Calculated properties

LaAu2Pb2 (space group I4/mmm) was studied in PBEsol, where its D(E) averaged from about 0.2 eV below to about 0.2 eV above EF equals 0.356 states/eV per atom.
Within HSE06, GaVTa (space group Imma) is found to have a D(E) averaged from about 0.2 eV below to about 0.2 eV above EF of 0.486 states/eV per atom.
C2GeSi5 (space group P3m1) was studied in r²SCAN, where its D(E) averaged from about 0.2 eV below to about 0.2 eV above EF equals 0.125 states/eV per atom.
Within LDA, Ni2V3 (space group I4/mmm) (+2% strain applied along the [001] axis) is found to have a D(E) averaged from about 0.2 eV below to about 0.2 eV above EF of 0.918 states/eV per atom.
Within TM, InAlNSb (space group R3m) is found to have a D(E) averaged from about 0.2 eV below to about 0.2 eV above EF of 0.409 states/eV per atom.
Y2In2S (space group R-3m) (+1% biaxial strain in the (0001) plane) was studied in r2SCAN+D3(BJ), where its D(E) averaged from about 0.2 eV below to about 0.2 eV above EF equals 0.582 states/eV per atom, its strain energy Es equals 1.440 meV atom⁻¹ and its mean in-plane stress σ∥ (positive = tensile) equals 0.862 GPa.
WTa3 (space group P4/mmm) was studied in r²SCAN, where its D(E) averaged from about 0.2 eV below to about 0.2 eV above EF equals 1.023 states/eV per atom, its Fermi velocity averaged over the Fermi surface equals 5.913 10⁵ m/s, its Hill shear modulus equals 76.82 GPa, its VRH-averaged elastic modulus E equals 207.4 GPa, its second-order elastic constant C11 equals 324.1 GPa and its second-order elastic constant C12 equals 183.1 GPa.
CaRh2TlPb (space group I4mm) (at 5 GPa) was studied in PBEsol, where its D(E) averaged from about 0.2 eV below to about 0.2 eV above EF equals 0.432 states/eV per atom.
Within PBEsol, Ag2Ca (space group Imma) (+1.5% equibiaxial strain in (010)) is found to have a D(E) averaged from about 0.2 eV below to about 0.2 eV above EF of 0.366 states/eV per atom, a strain energy Es of 3.816 meV atom⁻¹ and a mean in-plane stress σ∥ (positive = tensile) of 1.739 GPa.
Within LDA, Hf2O (space group P-3m1) (using the Ti2O cell parameters) is found to have a D(E) averaged from about 0.2 eV below to about 0.2 eV above EF of 0.249 states/eV per atom and a Fermi velocity averaged over the Fermi surface of 5.704 10⁵ m/s.
Nb2Ti (space group I4/mmm) was studied in r²SCAN, where its D(E) averaged from about 0.2 eV below to about 0.2 eV above EF equals 1.727 states/eV per atom, its Fermi velocity averaged over the Fermi surface equals 3.308 10⁵ m/s, its ħω_p (directional average) equals 6.140 eV, its ωp (basal plane) equals 6.663 eV, its ωp ∥ c equals 4.930 eV and its ρ0λ averaged over transport directions equals 5.212 10⁻¹⁶ Ω m².
PbSi4C (space group Imm2) (-2.4% strain applied along the [010] axis) was studied in optB88-vdW, where its D(E) averaged from about 0.2 eV below to about 0.2 eV above EF equals 0.275 states/eV per atom, its strain energy Es equals 4.800 meV atom⁻¹ and its uniaxial tensile stress (negative in compression) equals -3.217 GPa.
InRu3Zr2 (space group P4/mmm) (using the Ta2Ru3In cell parameters) was studied in r2SCAN+rVV10, where its D(E) averaged from about 0.2 eV below to about 0.2 eV above EF equals 0.336 states/eV per atom.
Within HISS+SOC, Hf3CO2 (space group Immm) (+2% biaxial strain in the (001) plane, other dimensions held) is found to have a D(E) averaged from about 0.2 eV below to about 0.2 eV above EF of 0.220 states/eV per atom, a strain energy Es of 17.70 meV atom⁻¹ and a mean in-plane stress σ∥ (positive = tensile) of 11.20 GPa.
AlTiHf2 (space group Fm-3m) was studied in LDA, where its D(E) averaged from about 0.2 eV below to about 0.2 eV above EF equals 1.374 states/eV per atom, its Fermi velocity averaged over the Fermi surface equals 2.157 10⁵ m/s, its spin polarisation in the vicinity of the Fermi level equals 16.48 % and its largest atomic spin magnetic moment equals 0.563 μ_B.
Within LAK, LuB2C2 (space group I4/mcm) is found to have a D(E) averaged from about 0.2 eV below to about 0.2 eV above EF of 0.150 states/eV per atom.
Within TM, L12 TaRh3 (space group Pm-3m) is found to have a D(E) averaged from about 0.2 eV below to about 0.2 eV above EF of 0.510 states/eV per atom and a Fermi velocity averaged over the Fermi surface of 5.340 10⁵ m/s.
Within BEEF-vdW, Zr2As (space group P-62m) (using the Ti2As cell parameters) (remark: doubtful: the average over energy may be far from the value at the Fermi level itself, and can even change the other way) is found to have a D(E) averaged from about 0.2 eV below to about 0.2 eV above EF of 0.677 states/eV per atom.
Within HSE06, Mo2NbSi6 (space group C222) (-2% equibiaxial strain in (001)) is found to have a D(E) averaged from about 0.2 eV below to about 0.2 eV above EF of 0.231 states/eV per atom, a strain energy Es of 17.02 meV atom⁻¹ and a mean in-plane stress σ∥ (positive = tensile) of -10.38 GPa.
ZnNiSi (space group Pmmm) was studied in r²SCAN, where its D(E) averaged from about 0.2 eV below to about 0.2 eV above EF equals 0.400 states/eV per atom and its Fermi velocity averaged over the Fermi surface equals 6.731 10⁵ m/s.
Within PBEsol, CuCoHf2 (space group Fm-3m) is found to have a D(E) averaged from about 0.2 eV below to about 0.2 eV above EF of 0.827 states/eV per atom and a Fermi velocity averaged over the Fermi surface of 3.259 10⁵ m/s.
Au3Zn (space group P-6m2) was studied in rMS-RPBEl, where its D(E) averaged from about 0.2 eV below to about 0.2 eV above EF equals 0.307 states/eV per atom and its Fermi velocity averaged over the Fermi surface equals 9.723 10⁵ m/s.
AuAs (space group I4/mmm) (using the AuSb cell parameters) was studied in vdW-DF3-opt2, where its D(E) averaged from about 0.2 eV below to about 0.2 eV above EF equals 0.526 states/eV per atom and its Fermi velocity averaged over the Fermi surface equals 7.936 10⁵ m/s.
Within HSEsol, PtRh2Ru (space group I-4m2) is found to have a D(E) averaged from about 0.2 eV below to about 0.2 eV above EF of 0.855 states/eV per atom and a Fermi velocity averaged over the Fermi surface of 5.992 10⁵ m/s.